Computed values

1. low-density a-InGaZnO4 model with ρ = 5.24 g·cm⁻³, O atom (neighbours Ga at 1.80 Å (which has 4 O), Zn at 1.92 Å (4 O), Zn at 1.92 Å (4 O)), pristine, quenched model 8, 1 eV broadening, energies calibrated against the measured ZnO peak: LAK with a full core hole on r2SCAN geometries (remark: not checked against measurements; a learned potential made the glass) peak cross-section of the O K-edge absorption (1st of 4 peaks) 0.77 Mb, peak cross-section of the O K-edge absorption (2nd of 4 peaks) 0.93 Mb, peak cross-section of the O K-edge absorption (3rd of 4 peaks) 0.72 Mb, peak cross-section of the O K-edge absorption (4th of 4 peaks) 0.51 Mb